{"compound": "Ga1 In1 S2 Se1", "space_group": "Cm, No. 8", "method": "TM", "remark": "doubtful: it includes the strain energy of another functional's geometry", "formation energy [eV/atom]": -0.61}
{"compound": "full-Heusler MnCo2Sn", "system": "platinum substituting for cobalt, sublattice concentration 1/16", "method": "DFT-PBEsol", "energy of substitution [eV]": -0.29}
{"compound": "In2 Pd2 Zn1", "space_group": "P4/mbm, No. 127", "method": "DFT-PBEsol", "formation energy [eV/atom]": -0.42}
{"compound": "Br4 Cs2 Pb1", "space_group": "C2/m, No. 12", "method": "PET-OMAD-S (machine-learned potential)", "lowest ω_opt(Γ) (< 0 if imaginary) [cm⁻¹]": 35.50}
{"compound": "Cu8 Pd1 Sc3", "space_group": "P3m1, No. 156", "system": "neutral palladium-on-scandium antisite (next to 12 Cu and 4 Sc), 36-atom supercell, referenced to the pure elements", "method": "WC", "remark": "doubtful: it includes the strain energy of another functional's geometry", "E_f [eV]": -0.31}
{"compound": "Ca2 Ni3 P4", "space_group": "P-4m2, No. 115", "system": "neutral nickel-on-phosphorus antisite (5-fold site), 36-atom supercell, referenced to the pure elements", "method": "DFT-HSE06", "remark": "doubtful: it includes the strain energy of another functional's geometry", "E_f [eV]": 2.35}
{"compound": "In4 P3 Sb1", "space_group": "R3m, No. 160", "system": "neutral phosphorus-on-antimony antisite, 32-atom supercell, referenced to the pure elements", "method": "DFT-HSE06", "remark": "doubtful: it includes the strain energy of another functional's geometry", "E_f [eV]": -0.50}
{"compound": "AgSn", "space_group": "I4/m", "system": "(100) surface, 15.9 Å film", "method": "DFT-PBEsol", "work function φ [eV]": 4.26}
{"compound": "La2 Pd1 Sn4", "space_group": "Pm, No. 6", "method": "DFT-PBEsol", "cell length a [Å]": 4.531, "lattice constant b [Å]": 4.515, "density ρ [g/cc]": 7.762, "average nearest-neighbor distance [Å]": 2.867, "mean interatomic distance between palladium and its 5 nearest neighbouring atoms [Å]": 2.639}
{"compound": "Nb1 Pd1(100) slab", "space_group": "C2/m, No. 12", "system": "d_slab = 9.1 Å", "method": "DFT-HSE06", "computed band gap [eV]": 0.00}
{"compound": "S1 Te2 Zn3", "space_group": "C222, No. 21", "system": "aluminum substituting for zinc (next to 4 Te), sublattice concentration 1/12", "method": "DFT-r2SCAN", "cell length a [Å]": 4.220, "lattice constant b [Å]": 7.002, "lattice constant c [Å]": 9.476, "average nearest-neighbor distance at the 4-coordinate dopant site [Å]": 2.681, "relative variation of the volume per atom [%]": 1.107}
{"compound": "Rh8Pd", "space_group": "I4/mmm", "system": "(110) surface, 11.4 Å film", "method": "WC", "remark": "doubtful: it includes the strain energy of another functional's geometry", "surface energy [J/m2]": 2.95}
{"compound": "SrPd2InSi", "space_group": "P4/nmm", "method": "DFT-HSE06", "density of states within about 0.4 eV of the Fermi energy [states/eV per atom]": 0.440}
{"compound": "Au1 Ni3 Sb4 Sr2", "space_group": "C222, No. 21", "system": "arsenic substituting for antimony (site 1 of 3), sublattice concentration 1/12", "method": "optB88-vdW", "remark": "doubtful: it includes the strain energy of another functional's geometry", "energy of substitution [eV]": -0.39}
{"compound": "Ge5 Si4 Sn3", "space_group": "Cm, No. 8", "system": "indium substituting for tin (next to 3 Ge and 1 Sn), sublattice concentration 1/9", "method": "DFT-HSE06", "remark": "doubtful", "energy of substitution [eV]": 0.56}
{"compound": "WCr4", "space_group": "I4/m", "system": "neutral H interstitial, 25-atom cell", "method": "DFT-r2SCAN", "density of states within about 0.4 eV of the Fermi energy [states/eV per atom]": 0.666}